Simulation summary

formula & symmetry & system & method & result \\
\hline
Li3AsSe3 & R3c & ion: Li, by: vacancy, directions: 1 & a learned potential (on structures that it relaxed and DFT didn't) & vacancy-mediated Li migration barrier (MLIP) 0.08 eV \\
Zn$_2$AgLiF$_6$ & Immm & ion: Li, by: vacancy & the learned potential PET-MAD (on structures that it relaxed and DFT didn't) & vacancy-mediated Li migration barrier (MLIP) 0.33 eV; activation energy for lithium migration in all three dimensions by the vacancy mechanism, from a machine-learned interatomic potential 1.66 eV \\
LiCrMo2O8 & P2 & ion: Li, by: vacancy & the learned potential PET-OMat (on structures that it relaxed and DFT didn't) & vacancy-mediated Li migration barrier (MLIP) 0.91 eV; activation energy for lithium migration in all three dimensions by the vacancy mechanism, from a machine-learned interatomic potential 2.44 eV \\